Simulation summary

Q: What does PW91 give for TaAs [F-43m] (remark: doubtful: it includes the strain energy of another functional's geometry)?
A: The E − E(I41md) is 1031 meV atom⁻¹.

Q: What does PW91 give for NbP [P-6m2] (remark: doubtful: it includes the strain energy of another functional's geometry)?
A: The E − E(I41md) is 6.23 meV atom⁻¹.

Q: What does PET-MAD-S 1.6 (machine-learned potential) give for NbAs [Fm-3m]?
A: The E − E(I41md) is 487.0 meV atom⁻¹.